DFT results

compound	symmetry	case	theory	n-type DOS effective mass m_d* at the HSE06 level [mₑ]
Ga7AsN8	Cmc21	carriers: electrons	HSE06 with spin-orbit coupling where it matters, at 300 K	1.56
ZnSi3P2	I-4m2	-	HSE06 with spin-orbit coupling where it matters, at 300 K	0.36